compound  symmetry  case  theory  remark  result
zirconium disilicide  Cmcm  dissolved Al, chemical potentials bounded by the elemental phases or spontaneous vacancy formation, competing compounds not considered  r²SCAN  this method missed its lab check  equilibrium activation energy for diffusion by the Si vacancy mechanism, relative to its most stable site (Zr-rich limit) 1.43 eV; equilibrium activation energy for diffusion by the Si vacancy mechanism, relative to its most stable site (Si-rich limit) 2.22 eV
nickel monosilicide  Pnma  dissolved Cd, chemical potentials bounded by the elemental phases or spontaneous vacancy formation, competing compounds not considered  optB86b-vdW on r2SCAN geometries  the same calculation in r2SCAN missed its lab check; this route is in doubt  equilibrium activation energy for diffusion by the Si vacancy mechanism, relative to its most stable site (Ni-rich limit) 2.24 eV; equilibrium activation energy for diffusion by the Si vacancy mechanism, relative to its most stable site (Si-rich limit) 3.22 eV
WSi2  I4/mmm  dissolved K, rich limits set by the pure elements or spontaneous vacancies, ignoring other compounds  r²SCAN  this method missed its lab check; may not be converged with the cell's size; this route is in doubt  equilibrium activation energy for diffusion by the Si vacancy mechanism, relative to its most stable site (W-rich limit) 1.96 eV; equilibrium activation energy for diffusion by the Si vacancy mechanism, relative to its most stable site (Si-rich limit) 2.43 eV
niobium disilicide  P6_222  dissolved La, chemical potentials bounded by the elemental phases or spontaneous vacancy formation, competing compounds not considered  PBEsol on r2SCAN geometries  the same calculation in r2SCAN missed its lab check  equilibrium activation energy for diffusion by the Si vacancy mechanism, relative to its most stable site (Nb-rich limit) 1.58 eV; equilibrium activation energy for diffusion by the Si vacancy mechanism, relative to its most stable site (Si-rich limit) 4.82 eV
nickel disilicide  Fm-3m  dissolved Pt, chemical potentials bounded by the elemental phases or spontaneous vacancy formation, competing compounds not considered  PBEsol on r2SCAN geometries  the same calculation in r2SCAN missed its lab check; may not be converged with the cell's size; this route is in doubt  equilibrium activation energy for diffusion by the Si vacancy mechanism, relative to its most stable site (Ni-rich limit) 2.14 eV; equilibrium activation energy for diffusion by the Si vacancy mechanism, relative to its most stable site (Si-rich limit) 3.08 eV